TaPtGa (F$\bar{4}$3m) by r2SCAN -> partial charge on platinum from Bader analysis -1.94 e